Simulation summary

LDA on r2SCAN+rVV10 geometries gives a freestanding (010)-oriented HfO2 thin film 6 cation layers thick, cut from the ferroelectric orthorhombic Pca2_1 phase (polar axis c, 2×1 cell, bare, doped with 2 Al for Hf and 1 O vacancy per 53 Å² cell, dopants in the outermost cation layer at the face with the higher vacuum level before doping) (remark: not checked against measurements) an Al incorporation energy with corundum as the source and monoclinic HfO2 as the sink of 0.253 eV per Al and a Δ(ΔE_vac) on doping (higher minus lower vacuum-level face of the undoped film) of -0.25 eV.
r2SCAN with HSE06 band edges predicts that bismuth substituting for aluminum in monoclinic Al3YN4 (Cm) (ordered alloy, 2a site coordinated by 4 N at an average distance of 1.96 Å, under the growth conditions most favorable for this defect, Δμ_Bi = 0 eV and Δμ_Al = -2.23 eV relative to the elemental phases) (remark: the host itself is unstable; the chemical potentials are unsure; not checked against measurements) has a formation energy (EF = Eg/2) of 2.81 eV.
LAK on r2SCAN geometries gives a Ga atom (bonded to 4 O at 1.81 to 1.87 Å) (the higher in coupling of 2 such) in non-crystalline In–Ga–Zn oxide with [In]:[Ga]:[Zn] = 3:2:1 (defect-free, quenched sample 5) (remark: such values missed their lab check; a learned potential made the glass) a ⁷¹Ga QCC (C_Q) of 13.3 MHz.
PBEsol on HSE06 geometries predicts that the P_N-Fe_Ga associate in wurtzite gallium nitride (charge +1, spin 2, about C3v symmetry, nucleus: Ga with 4 N at 1.94 to 1.99 Å, 4.76 Å from the atom with the most spin) (remark: may be spin-contaminated; the isotropic part lacks core polarization) has an A_iso(⁶⁹Ga) of 0.75 MHz and a dipolar hyperfine coupling T(⁶⁹Ga) (A∥ = A_iso + 2T) of 0.30 MHz.
optB86b-vdW on r2SCAN geometries predicts that Bi migration by the vacancy mechanism in AuAl2 (Fm-3m) (on Al's site, paired with a vacancy of Al, rich limits set by the pure elements or spontaneous vacancies, ignoring other compounds) (remark: the same calculation in r2SCAN missed its lab check; an upper bound; diffusion in real samples may be far faster) has an Ea for diffusion, equilibrium cv, Au-rich of 1.37 eV and an Ea for diffusion, equilibrium cv, Al-rich of 2.03 eV.
rev-vdW-DF2 predicts that the band of the bend of SiH bonded to B, two Si and Sn (2 modes per cell) at the reacting site after the step BH3(g) → BH2* + H* (at the two atoms of one dimer (bare Si and bare Sn)) on clean Si(001)-2×1 (2.4 nm² cell) (remark: the product may have lower forms) has an intensity-weighted ⟨ν̃_harm⟩ of 591 cm^-1.
r2SCAN gives Bi at an Ti site in a-TiB2 (mean over sites) (remark: not checked against measurements; a learned potential made the glass; other atoms move most in some hops; sites were chosen for an easy hop of the host's atom) a vacancy-mediated migration barrier into an adjacent Ti vacancy of 1.56 eV.
r2SCAN+rVV10 predicts that HfS2 (P-3m1) (1T polytype, in tension along [2-1-10], other stresses relaxed) (remark: past the first instability in r2SCAN+rVV10) has an elastic strain energy per atom under a tensile strain of 25.6% of 410.3 meV/atom.
r2SCAN+rVV10 predicts that the IrO2/o-Hf0.5Zr0.5O2/IrO2 stack in short circuit ((001)-oriented Pca2_1 film, O-terminated (100) electrodes) (8 cation planes thick, ordered alloy, rutile IrO2 strained to fit the film, abrupt single-domain model, polarization counted from cubic fluorite, with 1/2 O removed for each outermost cation at its top interface, polarized away from the top interface, at the interface that the polarization points away from) (remark: not checked against measurements; the film reconstructed here) has an interfacial separation (outermost film cations to first electrode plane) of 1.49 angstrom, a buckling of the first electrode layer of 0.23 angstrom, an electrode Bader charge (half nearest the interface) of -3.55 e/nm², a mean QTAIM charge of the outermost O atoms in the film of -1.14 e and a maximum height of the film's O atoms above its outermost cation plane of 1.05 angstrom.
optB88-vdW//rev-vdW-DF2 gives the reaction SiF3* → SiF2* + F* on Si-terminated HfSi(210) (axes b < c < a) (remark: not checked against measurements) a reaction energy for separately adsorbed reactants and products of 0.00 eV.
PBEsol on r2SCAN geometries gives interstitially incorporated Ru in amorphous ZrSiO4 (charge +4, Fermi level at mid-gap, mean over cells' lowest sites) (remark: not checked against measurements; a learned potential made the glass; this method may prefer other sites) a solution energy relative to bulk Ru of 5.02 eV and an E_sol (ref. free Ru atom) of -2.75 eV.
r2SCAN with a full core hole predicts that an O atom (neighbours Ga at 1.90 Å (which has 4 O), Zn at 2.04 Å (4 O), Zn at 2.19 Å (4 O), In at 2.21 Å (5 O); 2.19 Å from the defect) at an O vacancy (charge 0; the missing O was bonded to 3 In and 1 Zn; nearest metals In at 2.2 Å, In at 2.3 Å, Zn at 2.4 Å, Zn at 3.2 Å and Zn at 3.2 Å) in non-crystalline In–Ga–Zn oxide with [In]:[Ga]:[Zn] = 2:1:3 (1 eV broadening, energy scale calibrated to ZnO's measured peak) (remark: such values missed their lab check; a learned potential made the glass; it may ionize in a larger cell; includes a lasting rearrangement of the glass) has a leading-edge position of the O K-edge XAS at σ_abs = 0.25 Mb of 532.14 eV, an intensity-weighted mean energy of the O K-edge absorption (528–548 eV) of 538.37 eV, an O K-edge XANES peak energy (peak 1 of 2) of 534.5 eV and an O K-edge photoabsorption peak location (no. 2 of 2) of 546.7 eV.
HSE06 predicts that the V_O-Hf_Al associate in α-alumina (R-3c) (in its lowest form at each charge) (remark: the supercell may bias an open shell's anisotropy; not checked against measurements) has a lowest eigenvalue of the elastic dipole tensor in charge state 0 (positive for lattice expansion) of 8.6 eV, a P2 (q = 0), elastic dipole tensor eigenvalue with P1 ≤ P2 ≤ P3 (positive for expansion) of 11.9 eV and a highest principal component of the elastic dipole tensor, P_max (charge state 0, positive for expansion of the host) of 16.5 eV.
LAK ΔSCF on r2SCAN geometries gives an In atom (with a share of the trapped electrons; neighbours O at 2.09, 2.23, 2.31 and 2.49 Å; nearest metal Ga at 3.34 Å; 3.39 Å from the defect) at interstitial H (charge -1; as a hydroxyl; nearest metals Ga at 2.6 Å, In at 2.7 Å, In at 2.7 Å, In at 2.8 Å and Ga at 3.0 Å) in amorphous In-Ga oxide (In:Ga = 2:1) (remark: not checked against measurements; a learned potential made the glass; it may ionize in a larger cell; metals trap two of the electrons, and in HSE06 such forms are almost never as stable as charge +1; without the cell's charged background, about 0.2 eV higher per unit of positive charge) a ΔEB(In 3d) with respect to the pristine-film In average of -1.11 eV.
HSE06 predicts that N on O's site with added H near the interface of amorphous Al2O3 on amorphous In3GaZn2O8 (6.9 Å into the amorphous In3GaZn2O8 from interface 1) (remark: one site in one model; its depth differs with its charge; this method missed its lab check) has a one third of the trace of the 14N hyperfine tensor A, atom with the most spin, charge state +5 of 51.5 MHz.
PBEsol on HSE06 geometries predicts that the Mg_Si-As_Si associate in 4H-silicon carbide (P6_3mc) (4H polytype, charge +1, spin 1, on the hexagonal site of Si and the quasi-cubic site of Si, about Cs symmetry, nucleus: C with 3 Si at 1.84 to 1.85 Å and 1 Mg at 2.11 Å, 3.49 Å from the atom with the most spin, mean of 2 alike) has an isotropic HFCC for ¹³C of 9.71 MHz, a dipolar part of the ¹³C hyperfine interaction, (A∥ − A_iso)/2 of 13.0 MHz and a Voronoi spin population of the atom of 0.295 electrons.
HSE06 ΔSCF on r2SCAN geometries gives an O atom (neighbours Ga at 1.82 Å (which has 4 O), Ga at 1.89 Å (5 O), Zn at 2.02 Å (4 O); 2.53 Å from the defect) at an O vacancy holding one H (charge +1; as H on metal; the missing O was bonded to 2 Ga and 1 Zn; nearest metals Ga at 1.8 Å, Ga at 2.2 Å, Zn at 2.4 Å, Ga at 2.9 Å and Ga at 3.1 Å) in a-Ga-Zn-O (cation ratio Ga:Zn = 5:1) (remark: not checked against measurements; a learned potential made the glass; without the cell's charged background, about 0.2 eV higher per unit of positive charge) a ΔEB(O 1s) with respect to the pristine-film O average of -0.12 eV.
HSE06 gives S on As's site next to a vacancy of Ga in zinc-blende GaAs (F-43m) (charge -1, spin 1/2, about Cs symmetry, nucleus: As with 3 Ga at 2.43 to 2.47 Å, with the most spin, mean of 2 alike) (remark: the isotropic part lacks core polarization; in a test radical the isotropic part was over 25% off the all-electron value) a Fermi contact hyperfine constant of ⁷⁵As of 406 MHz and a ⁷⁵As anisotropic hyperfine constant b (A∥ = a + 2b) of 90.7 MHz.
rev-vdW-DF2 gives the band of the antisymmetric C-H stretch of CH3 bonded to S (2 modes per cell) at the reacting site after the step OH* + MeSO3H → O3SMe* + H2O on hydroxylated (-111) surface of monoclinic HfO2 with 2.3 terminal OH/nm² and 2.3 bridging OH/nm² (1.3 nm² cell) (remark: such values missed their lab check in r2SCAN+rVV10; the product may have lower forms) an intensity-weighted ⟨ν̃_harm⟩ of 3074 cm^-1.
RPBE//rev-vdW-DF2 gives the reaction Ti(N(CH3)2)3(Cp)* → Ti(cyclo[CCHCHCHCH])(N(CH3)2)3* + H* on Si-terminated C54-TiSi2(111) precovered with 7.7 CH3 per nm² (1.82 nm² cell) (remark: the surface itself rearranges; an adsorbed state may be short-lived; the barrier may be too high, as the path starts above the reactants' lowest state; the layer rearranges into a higher form than its reference, and a lower one may exist; the reactant is unbound in this method, so this means little) an activation energy from the adsorbed reactant of 5.27 eV.
r2SCAN+rVV10 predicts that a gain peak (mostly the antisymmetric C-H stretch of CH3 bonded to C; the lower in wavenumber of 2 such) in the infrared difference spectrum (after less before, reacting groups only, field normal to the surface, 20 cm-1 line width) of the step Ru(dmbd)(CO)3 → Ru(dmbd)(CO)2* + CO* (dmbd = 2,3-dimethylbutadiene) on clean Mo(110) (1.1 nm² cell) (remark: not checked against measurements; the product may have lower forms) has an IR intensity gained per cell (single-line equivalent at equal height) of 7.8 km/mol.
HSE06 on r2SCAN geometries predicts that a Ga atom (with a share of the trapped electrons; neighbours O at 1.86, 1.89 and 1.94 Å; nearest metal Ga at 2.47 Å; 3.79 Å from the defect) at interstitial H (charge -1; as a hydroxyl; nearest metals Zn at 2.4 Å, Zn at 2.5 Å, Ga at 2.6 Å, Zn at 2.7 Å and Ga at 3.2 Å) in amorphous Ga-Zn oxide (Ga:Zn = 1:2) (remark: such values missed their lab check; a learned potential made the glass; the structure isn't a minimum in HSE06; metals trap two of the electrons, and in HSE06 such forms are almost never as stable as charge +1; includes a lasting rearrangement of the glass) has a ⁷¹Ga QCC (C_Q) of -21.8 MHz and an electric-field-gradient (EFG) asymmetry η of 0.25.
TASK on r2SCAN geometries predicts that rutile GeO2 (P42/mnm) with F on 3.12% of the O sites (2.2×10²¹ cm⁻³) (periodic array of neutral dopants, at the undoped r2SCAN lattice, no spin-orbit coupling) (remark: the same calculation in HSE06 missed its lab check) has a Burstein–Moss shift ΔEBM (undoped host, rigid bands, same electron concentration) of 1.802 eV, an electron effective mass from the plasma frequency (undoped host, rigid bands, same n) of 0.562 m_0 and a bare plasma frequency ωp of the pristine host under rigid-band n-type doping to the same carrier density of 2.34 eV.
r2SCAN gives the H_i-V_Mo associate in 2H-molybdenum disulfide (P6_3/mmc) (2H polytype, at the measured lattice, charge -3, Cs symmetry, local vibrational mode: the highest of 3, mainly a stretch of S-H) (remark: the structure may be metastable in r2SCAN) a vibrational frequency in the harmonic approximation of 2558 cm^-1, a harmonic frequency with the defect's H replaced by D of 1836 cm^-1 and a harmonic frequency with ³⁴S substituted for ³²S at a site 1.35 Å from the defect's H of 2556 cm^-1.